DFT results

a dielectric-dependent hybrid with spin–orbit coupling gives PbSn0.25Ti0.75O3/PbTiO3 on PbTiO3(001) (remark: this method failed a lab check: barrier for electrons) a conduction-band edge of PbTiO₃ above that of PbSn₀.₂₅Ti₀.₇₅O₃ of 0.045 eV.
HSE06 with spin–orbit coupling gives InAs0.375P0.625/In0.8125Al0.1875P on InP(001) a conduction-band edge of In₀.₈₁₂₅Al₀.₁₈₇₅P above that of InAs₀.₃₇₅P₀.₆₂₅ of 0.428 eV, a valence-band edge of InAs₀.₃₇₅P₀.₆₂₅ above that of In₀.₈₁₂₅Al₀.₁₈₇₅P of 0.292 eV, a calculated band gap E_g of InAs₀.₃₇₅P₀.₆₂₅ of 0.956 eV and a calculated band gap E_g of In₀.₈₁₂₅Al₀.₁₈₇₅P of 1.676 eV.
HSE06 with spin–orbit coupling gives GaAs/Al0.875Ga0.125As on GaAs(001) a conduction-band edge of Al₀.₈₇₅Ga₀.₁₂₅As above that of GaAs of 0.152 eV, a valence-band edge of GaAs above that of Al₀.₈₇₅Ga₀.₁₂₅As of 0.508 eV, a calculated band gap E_g of GaAs of 1.304 eV and a calculated band gap E_g of Al₀.₈₇₅Ga₀.₁₂₅As of 1.965 eV.
HSE06 with spin–orbit coupling gives InAs/Al0.0625Ga0.9375Sb on GaSb(001) a conduction-band edge of Al₀.₀₆₂₅Ga₀.₉₃₇₅Sb above that of InAs of 0.914 eV, a valence-band edge of InAs above that of Al₀.₀₆₂₅Ga₀.₉₃₇₅Sb of -0.537 eV, a calculated band gap E_g of InAs of 0.263 eV and a calculated band gap E_g of Al₀.₀₆₂₅Ga₀.₉₃₇₅Sb of 0.640 eV.
HSE06 with spin–orbit coupling gives In0.4375Al0.5625Sb/Al0.6875Ga0.3125Sb on GaSb(001) a conduction-band edge of Al₀.₆₈₇₅Ga₀.₃₁₂₅Sb above that of In₀.₄₃₇₅Al₀.₅₆₂₅Sb of 0.031 eV, a valence-band edge of In₀.₄₃₇₅Al₀.₅₆₂₅Sb above that of Al₀.₆₈₇₅Ga₀.₃₁₂₅Sb of 0.167 eV, a calculated band gap E_g of In₀.₄₃₇₅Al₀.₅₆₂₅Sb of 1.138 eV and a calculated band gap E_g of Al₀.₆₈₇₅Ga₀.₃₁₂₅Sb of 1.335 eV.
HSE06 with spin–orbit coupling predicts that Si/Si0.5Ge0.5 on Si(110) has a conduction-band edge of Si₀.₅Ge₀.₅ above that of Si of 0.110 eV, a valence-band edge of Si above that of Si₀.₅Ge₀.₅ of -0.539 eV, a calculated band gap E_g of Si of 1.123 eV and a calculated band gap E_g of Si₀.₅Ge₀.₅ of 0.693 eV. Experiment gives the interface of Si with Si0.5Ge0.5 a conduction band offset of 60 meV, or 0.06 eV (in size, film, 298 K, superlattice layers thicker than critical thickness, approximate, I-V transport) and a valence band offset of 240 meV, or 0.24 eV (Si0.5Ge0.5's edge is the higher, film, strained, on Si0.75Ge0.25 buffer, error 60 meV, in situ x-ray photoemission).
HSE06 with spin–orbit coupling predicts that InAs/In0.1875Al0.3125Ga0.5As on InP(001) has a conduction-band edge of In₀.₁₈₇₅Al₀.₃₁₂₅Ga₀.₅As above that of InAs of 0.618 eV, a valence-band edge of InAs above that of In₀.₁₈₇₅Al₀.₃₁₂₅Ga₀.₅As of 0.208 eV, a calculated band gap E_g of InAs of 0.319 eV and a calculated band gap E_g of In₀.₁₈₇₅Al₀.₃₁₂₅Ga₀.₅As of 1.145 eV.
HSE06 with spin–orbit coupling predicts that Ga₀.₃₁₂₅Al₀.₆₈₇₅P/In₀.₁₈₇₅Al₀.₇₅Ga₀.₀₆₂₅As on AlAs₀.₄₃₇₅P₀.₅₆₂₅(110) has a conduction-band edge of In0.1875Al0.75Ga0.0625As above that of Ga0.3125Al0.6875P of -0.099 eV, a valence-band edge of Ga0.3125Al0.6875P above that of In0.1875Al0.75Ga0.0625As of -0.636 eV, a calculated band gap E_g of Ga0.3125Al0.6875P of 2.143 eV and a calculated band gap E_g of In₀.₁₈₇₅Al₀.₇₅Ga₀.₀₆₂₅As of 1.408 eV.
HSE06 with spin–orbit coupling predicts that Mg₀.₈₇₅Cd₀.₁₂₅S/ZnSe₀.₉₃₇₅S₀.₀₆₂₅ on GaAs(001) has a conduction-band edge of ZnSe0.9375S0.0625 above that of Mg0.875Cd0.125S of -0.316 eV, a valence-band edge of Mg0.875Cd0.125S above that of ZnSe0.9375S0.0625 of -1.394 eV, a calculated band gap E_g of Mg0.875Cd0.125S of 4.050 eV and a calculated band gap E_g of ZnSe0.9375S0.0625 of 2.340 eV.
a dielectric-dependent hybrid with spin–orbit coupling predicts that SrTi₀.₇₅Zr₀.₂₅O₃/LaY₀.₂₅Al₀.₇₅O₃ on SrTiO₃(001) (remark: this method failed a lab check: barrier for electrons) has a conduction-band edge of LaY0.25Al0.75O3 above that of SrTi0.75Zr0.25O3 of 2.740 eV.
HSE06 with spin–orbit coupling predicts that Ge/Al0.75Ga0.25As on Ge(110) (remark: this method failed a lab check: barrier for electrons) has a conduction-band edge of Al₀.₇₅Ga₀.₂₅As above that of Ge of 0.145 eV.
HSE06 with spin–orbit coupling predicts that gallium arsenide/Ga₀.₇₅In₀.₂₅P on GaAs(001) has a conduction-band edge of Ga0.75In0.25P above that of GaAs of 0.247 eV, a valence-band edge of GaAs above that of Ga0.75In0.25P of 0.367 eV, a calculated band gap E_g of GaAs of 1.304 eV and a calculated band gap E_g of Ga0.75In0.25P of 1.919 eV.
HSE06 with spin–orbit coupling gives Ga0.5In0.5P/aluminum arsenide on Ga0.5In0.5P(001) a conduction-band edge of AlAs above that of Ga0.5In0.5P of -0.036 eV, a valence-band edge of Ga0.5In0.5P above that of AlAs of 0.084 eV, a calculated band gap E_g of Ga0.5In0.5P of 1.936 eV and a calculated band gap E_g of AlAs of 1.985 eV.
a dielectric-dependent hybrid with spin–orbit coupling predicts that YIn₀.₂₅Sc₀.₇₅O₃/lanthanum scandate on KTaO₃(001) (remark: this method failed a lab check: barrier for electrons) has a conduction-band edge of LaScO3 above that of YIn0.25Sc0.75O3 of -0.322 eV.
a dielectric-dependent hybrid with spin–orbit coupling gives β-Ga₁.₇₅Al₀.₂₅O₃/β-AlGa₀.₇₅In₀.₂₅O₃ on β-Ga₂O₃(010) a conduction-band edge of β-AlGa0.75In0.25O3 above that of β-Ga1.75Al0.25O3 of 0.361 eV, a calculated band gap E_g of β-Ga1.75Al0.25O3 of 5.240 eV and a calculated band gap E_g of β-AlGa0.75In0.25O3 of 5.733 eV.
HSE06 with spin–orbit coupling predicts that InAs0.25P0.75/GaAs0.4375Sb0.5625 on InAs0.25P0.75(001) has a conduction-band edge of GaAs₀.₄₃₇₅Sb₀.₅₆₂₅ above that of InAs₀.₂₅P₀.₇₅ of 0.251 eV, a valence-band edge of InAs₀.₂₅P₀.₇₅ above that of GaAs₀.₄₃₇₅Sb₀.₅₆₂₅ of -0.710 eV, a calculated band gap E_g of InAs₀.₂₅P₀.₇₅ of 1.081 eV and a calculated band gap E_g of GaAs₀.₄₃₇₅Sb₀.₅₆₂₅ of 0.623 eV.
HSE06 with spin–orbit coupling gives indium phosphide/InP₀.₈₁₂₅As₀.₁₈₇₅ on GaP₀.₃₁₂₅Sb₀.₆₈₇₅(001) a conduction-band edge of InP0.8125As0.1875 above that of InP of -0.084 eV, a valence-band edge of InP above that of InP0.8125As0.1875 of -0.115 eV, a calculated band gap E_g of InP of 1.362 eV and a calculated band gap E_g of InP0.8125As0.1875 of 1.163 eV.
HSE06 with spin–orbit coupling predicts that AlP₀.₇₅As₀.₂₅/Al₀.₅Ga₀.₅As₀.₇₅P₀.₂₅ on GaAs(110) has a conduction-band edge of Al0.5Ga0.5As0.75P0.25 above that of AlP0.75As0.25 of 0.413 eV, a valence-band edge of AlP0.75As0.25 above that of Al0.5Ga0.5As0.75P0.25 of -0.433 eV, a calculated band gap E_g of AlP0.75As0.25 of 1.983 eV and a calculated band gap E_g of Al₀.₅Ga₀.₅As₀.₇₅P₀.₂₅ of 1.962 eV.
a dielectric-dependent hybrid with spin–orbit coupling predicts that Sr0.5Ba0.5TiO3/KSb0.75Ta0.25O3 on Sr0.5Ba0.5TiO3(001) (remark: this method failed a lab check: barrier for electrons) has a conduction-band edge of KSb0.75Ta0.25O3 above that of Sr0.5Ba0.5TiO3 of -0.797 eV.
HSE06 with spin–orbit coupling predicts that In₀.₁₂₅Al₀.₈₇₅As₀.₄₃₇₅P₀.₅₆₂₅/gallium arsenide on GaAs(001) has a conduction-band edge of GaAs above that of In₀.₁₂₅Al₀.₈₇₅As₀.₄₃₇₅P₀.₅₆₂₅ of 0.046 eV, a valence-band edge of In₀.₁₂₅Al₀.₈₇₅As₀.₄₃₇₅P₀.₅₆₂₅ above that of GaAs of -0.702 eV, a calculated band gap E_g of In₀.₁₂₅Al₀.₈₇₅As₀.₄₃₇₅P₀.₅₆₂₅ of 1.961 eV and a calculated band gap E_g of GaAs of 1.304 eV.